DFT results

When NaCdVO4 (space group Cmcm) is calculated with r2SCAN meta-GGA, the crystal density is 4.44 g/cm³, the energy above the convex hull of competing phases is -36 meV atom⁻¹ and the cohesive energy is 4.80 eV/atom.

We ran r2SCAN+rVV10 on AuSbTe (space group P-3m1) and found that its volume is 25.2 A^3/atom.

We ran r2SCAN+rVV10 on Na4ZrTe4 (space group Pnma) and found that its magnetization M is 0.00 μ_B/atom.

We ran r2SCAN meta-GGA on KBeScTe3 (space group Cmcm) and found that its E_f is -1.13 eV/atom.

We ran r2SCAN+rVV10 on TlBa2YCu2O7 (space group P4/mmm) and found that its crystal density is 7.31 g/cm³, its energy above the convex hull of competing phases is -8 meV atom⁻¹ and its cohesive energy is 5.16 eV/atom.

We ran r2SCAN meta-GGA on Tb2FeN3 (space group Immm) and found that its crystal density is 9.01 g/cm³ and its energy above the convex hull of competing phases is -58 meV atom⁻¹.

When MnP-type RhSb is calculated with r2SCAN meta-GGA, the bulk resistivity at room temperature is 31.5 μΩ cm.

We ran HSE06 hybrid DFT on Li2BeZnP2 (space group P4/nmm) and found that its theoretical smallest direct band-gap energy Eg,dir is 1.71 eV.